Calculated properties

With ωB97M-V//ωB97X-D3(BJ), we obtain for the gas-phase addition pathway from MoO₂Br₂ + Si₂H₆ to MoO(SiH₃O)(SiH₃)Br₂ (remark: not checked against measurements) a reaction enthalpy at 298 K of -76.6 kJ/mol, a Gibbs energy of reaction at 100 °C and 1 bar of -18.3 kJ/mol, a Gibbs energy of reaction at 200 °C and 1 bar of -1.8 kJ/mol, a Gibbs energy of reaction at 300 °C and 1 bar of 14.7 kJ/mol and a Gibbs energy of reaction at 400 °C and 1 bar of 31.0 kJ/mol.

Calculations on the gas-phase reaction CoCl2(tmeda) + NH3 → CoCl(NH2)(tmeda) + HCl (tmeda: tetramethylethylenediamine) with ωB97M-V//PBE0-D3(BJ) (remark: not checked against measurements) yield a reaction enthalpy at 298 K of 136.1 kJ/mol, a Gibbs energy of reaction at 298 K and 1 bar of 135 kJ/mol, a Gibbs energy of reaction at 500 K and 1 bar of 133 kJ/mol and a Gibbs energy of reaction at 700 K and 1 bar of 130 kJ/mol.

With PW6B95-D3(BJ)//ωB97X-D3(BJ), we obtain for the gas-phase abstraction Hf(N(CH3)2)4 + H → Hf(CH3NCH2)(N(CH3)2)3 + H2 (remark: the same calculation in ωB97M-V missed its lab check on transition metals' reaction enthalpies) a reaction enthalpy at 298 K of -66.1 kJ/mol.

With RPBE//PBE0-D3(BJ), we obtain for the gas-phase reaction ScCp3 → ScCp2 + Cp (remark: not checked against measurements) a reaction enthalpy at 298 K of 214.7 kJ/mol.

Calculations on the gas-phase ligand exchange MoCp(CO)2(NO) + AlCl3 → MoCl(CO)2(NO) + AlCpCl2 with ωB97M-V//ωB97X-D3(BJ) (remark: not checked against measurements) yield a reaction enthalpy at 298 K of 155.3 kJ/mol, a Gibbs energy of reaction at 100 °C and 1 bar of 144.9 kJ/mol, a Gibbs energy of reaction at 200 °C and 1 bar of 142.3 kJ/mol, a Gibbs energy of reaction at 300 °C and 1 bar of 139.6 kJ/mol and a Gibbs energy of reaction at 400 °C and 1 bar of 136.9 kJ/mol.

Calculations on the gas-phase reaction Nb(CH3)3Cl2 → Nb(CH3)3Cl + Cl with ωB97M(2)//PBE0-D3(BJ) (remark: not checked against measurements) yield a reaction enthalpy at 298 K of 378.0 kJ/mol.

Calculations on the gas-phase ligand exchange AlCl3 + Al(C2H5)3 → Al(C2H5)Cl2 + Al(C2H5)2Cl with PBE0-D3(BJ)//ωB97X-D3(BJ) (remark: not checked against measurements) yield a reaction enthalpy at 298 K of -39.8 kJ/mol.

Calculations on the gas-phase reaction SnH3(vinyl) → SnH4 + C2H2 with ωB97M(2)//PBE0-D3(BJ) (remark: not checked against measurements) yield a reaction enthalpy at 298 K of 149.7 kJ/mol.

Calculations on the gas-phase protolysis Ru(C2H5)Cp(CO)2 + HI → Ru(C2H5)I(CO)2 + CpH with r2SCAN-D4//ωB97X-D3(BJ) (remark: the same calculation in ωB97M-V missed its lab check on transition metals' reaction enthalpies) yield a reaction enthalpy at 298 K of 69.7 kJ/mol.

With PW6B95-D3(BJ)//ωB97X-D3(BJ), we obtain for the gas-phase reaction Hf(CH3O)(MeCp)2(CH3) + cyclo[OSiH2OSiH2] → Hf(OSiH2OSiH2CH3)(CH3O)(MeCp)2 (second reactant: a molecular model of a siloxane ring of two Si; surface modeled: silica) (remark: not checked against measurements) a reaction enthalpy at 298 K of -213.1 kJ/mol.

With r2SCAN-D4//PBE0-D3(BJ), we obtain for the gas-phase reaction AsH2(hmds) → AsH + SiMe3(NHSiMe3) (hmds: bis(trimethylsilyl)amido) (remark: not checked against measurements) a reaction enthalpy at 298 K of 115.1 kJ/mol.

With CCSD(T)//PBE0-D3(BJ), we obtain for the gas-phase reaction AlH2(OEt) → AlH3 + MeCHO (remark: not checked against measurements) a reaction enthalpy at 298 K of 201.3 kJ/mol.

Calculations on the gas-phase reaction GeMe3(NHMe) → GeHMe3 + HN=CH2 with ωB97M-V//PBE0-D3(BJ) (remark: not checked against measurements) yield a reaction enthalpy at 298 K of 116.3 kJ/mol, a Gibbs energy of reaction at 298 K and 1 bar of 73 kJ/mol, a Gibbs energy of reaction at 500 K and 1 bar of 42 kJ/mol and a Gibbs energy of reaction at 700 K and 1 bar of 12 kJ/mol.

With r2SCAN-D4//PBE0-D3(BJ), we obtain for the gas-phase reaction cyclo[C(CH2)CHCHCHCH] → cyclo[C(CH)CHCHCHCH] + H a reaction enthalpy at 298 K of 447.6 kJ/mol.

Calculations on the gas-phase reaction SiH3CH2CHCH2 → CH3CHCH2 + SiH2 with CCSD(T)//PBE0-D3(BJ) (remark: not checked against measurements) yield a reaction enthalpy at 298 K of 221.5 kJ/mol.

With PBE0-D3(BJ), we obtain for the gas-phase reaction AsH2(OEt) → AsH2(OH) + C2H4 (remark: not checked against measurements) a reaction enthalpy at 298 K of 80.2 kJ/mol and a reaction entropy at 298 K and 1 bar of 156 J/(mol K).